(10-10) Y₂Co₃Ge surface [P6₃/mmc, No. 194], film thickness 9.0 Å
functional: HSE
density of states within about 0.2 eV of the Fermi level: 0.305 states/eV per atom
spin polarisation near the Fermi level: 25.48 %
largest spin moment on one atom: 1.963 μB

(010) CdZn₄Se₄Te surface [Imm2, No. 44], film thickness 8.2 Å
functional: LDA
electron affinity: 4.1 eV

(10-10) MnCoGe surface [P-62m, No. 189], film thickness 10.5 Å
functional: HSE
calculated band gap: 0.0 eV

Y₄HfZr₂O₁₂ [P-1, No. 2]
functional: HSE
calculated band gap: 5.8 eV

(110) Y₄ZnAl₃ surface [P4/mmm, No. 123], film thickness 10.0 Å
functional: HSE
work function: 3.4 eV

orthorhombic V₂O₅ [Pmmn, No. 59], Pb_V, 1 out of 8
functional: r²SCAN
net spin moment of the cell: 1 μB
largest spin moment on one atom: 0.882 μB

Hf₂PdGe₂ [P4/mbm, No. 127], As_Ge, 1 out of 12
functional: BEEF-vdW
remark: doubtful: it includes the strain energy of another functional's geometry
substitution energy: 0.1 eV

CoFCl [P2₁/m, No. 11]
functional: r2SCAN+rVV10
lattice constant a: 5.563 Å
lattice constant b: 3.350 Å
density: 3.693 g/cm³
mean distance to the nearest neighbour: 2.149 Å
β of the conventional cell: 109.2 °
mean spacing of the layers: 5.471 Å

Ruddlesden-Popper Ba₂SnO₄ [I4/mmm, No. 139], Si_Sn, 1 out of 5
functional: N12
remark: doubtful: it includes the strain energy of another functional's geometry
substitution energy: -2.1 eV

(100) LaAuO₃ surface [P2₁/m, No. 11], film thickness 15.3 Å
functional: SevenNet-l3i5 (machine-learned potential)
surface energy: 0.5 J/m2

Ca₆MoWO₁₂ [R-3, No. 148]
functional: HSE
calculated band gap: 4.3 eV

Nb₅Se₄ [I4/m, No. 87], Fe_Nb (7-fold site), 1 out of 15
functional: HSE
substitution energy: 0.9 eV